At the r²SCAN+rVV10 level, the reaction B-C + HF → B-F + H-C of one molecule with one B-C bond in amorphous SiBCN with 8% H (modelled as Si28B24N54C8H10) (at one 1.61 Å bond picked as typical, with the attacked B bonded to 2 N and 1 C, and the leaving C to 1 B and 3 Si at angles of 102°, 110° and 132° to the bond, in the product) (remark: the glass is a bond-switching model) shows a distance from the attacked B to the leaving C of 2.81 Å, a distance from the attacked B to the molecule's F of 1.36 Å, a distance from the molecule's F to the transferred H of 2.45 Å and a distance from the leaving C to the transferred H of 1.09 Å.